Calculated properties

DFT (r2SCAN) predicts that InBi (No. 71) (+1% uniaxial strain along [100]) has a near-Fermi-level density of states (DOS, window half-width ≈ 0.2 eV) of 0.397 states/eV per atom and a mean Fermi speed of 12.38 10⁵ m/s.
MACE-MPA-0+D3(BJ) (machine-learned potential) gives Ga3As2Sb (No. 6) an E_f of -0.23 eV/atom.
DFT (PBE) gives LiGaTe2 (No. 166) a mean atomic volume of 25.0 Å³ per atom.
PET-MAD-S 1.6 (machine-learned potential) gives CuAu-I ordered InGaAs2 (P-4m2) (+3% uniaxial strain along [110]) (remark: without LO-TO splitting) an ω_max(Γ) of 236 cm^-1.
DFT (PBEsol) gives wurtzite CdSe (No. 186) (+1.6% biaxial strain in the (11-20) plane) a strain energy of 2.826 meV atom⁻¹ and an average in-plane stress (tensile positive) of 1.145 GPa.
DFT (r2SCAN) gives Ni3Cu3Sn2 (No. 160) (at 6 GPa) a unit-cell edge length a of 4.162 Å, a cell length c of 20.48 Å, a density of 9.796 g/cc, a mean distance to the closest neighbouring atom of 2.528 Å, a shortest Cu–neighbor distance in the first coordination shell of 2.514 Å and a maximum distance from Cu to its first-shell neighbors of 2.971 Å.
DFT (PBE) predicts that CdSnTe2 (Cmmm) (+4.5% shear strain between [010] and [001]) has a mean distance to the closest neighbouring atom of 3.083 Å, a shortest Cd–neighbor distance in the first coordination shell of 3.040 Å and a maximum distance from Cd to its first-shell neighbors of 3.125 Å.
DFT (PBEsol) gives zinc-blende AlP (F-43m) (-2% biaxial strain in the (001) plane) a min. optical phonon freq. at Γ (imag. as negative) of 443.6 cm^-1, an average ε_∞ of 8.304, a direction-averaged n(0) of 2.882 and a refractive index difference n_e − n_o of 0.038. Experiment gives unstrained AlP (F-43m) an electronic permittivity of 7.54. Experiment gives unstrained AlP (zincblende, F-43m) a refractive index of 3 (298 K).